crystal & space group & case & functional & remark & result \\
\hline
MnFeNi₂P₂ & Pmn2₁ & -2% uniaxial strain along [100] & PET-OMat-S (machine-learned potential) & - & strain energy 2.178 meV per atom; σ_uniaxial (tensile > 0) -3.039 GPa \\
Ga₂Al₂Sb₃P & P3m1 & +1.5% biaxial strain in the (0001) plane & PBE+D3(BJ) & doubtful: it includes the strain energy of another functional's geometry & strain energy 2.019 meV per atom \\